With r2SCAN, we obtain for monoclinic ZrIr3Ge2Si2 (Pm, no. 6) a mean distance from the Ir site to its first shell of neighbours of 2.643 Å. With PBEsol, we obtain for monoclinic Ir2Ag3Cu2 (C2/m, no. 12) a mean distance from the Ir site to its first shell of neighbours of 2.463 Å. Calculations on monoclinic Mo2WIr3AlGe2 (Pm, no. 6) with r2SCAN yield a mean distance from the Ir site to its first shell of neighbours of 2.720 Å.